{"formula": "Nb4FeOs3Sb4 (2 2 1)", "sg": "P-43m", "case": "no spin", "xc": "r2SCAN meta-GGA", "remark": "may be polar", "surface energy [J/m²]": 2.12}
{"formula": "Y3Ni2RhSb3 (0 0 1)", "sg": "I-4m2", "case": "no spin", "xc": "r2SCAN meta-GGA", "surface energy [J/m²]": 1.10}